DFT results

When rhombohedral Ba2BiO6Ta ((0001)-plane biaxial strain: +1.6%, cell clamped out of plane) is calculated with r2SCAN, the electron effective mass is 0.52 electron masses.